DFT results

* cubic Mn in P4$_{1}$32: r²SCAN root-mean-square displacement of Mn along one axis at 0 K 0.043 Å
* trigonal La$_{6}$Al$_{2}$GeS$_{14}$ in P3: r²SCAN root-mean-square displacement of La along one axis at 0 K 0.037 Å, root-mean-square displacement of Al along one axis at 0 K 0.053 Å, root-mean-square displacement of Ge along one axis at 0 K 0.041 Å, root-mean-square displacement of S along one axis at 0 K 0.053 Å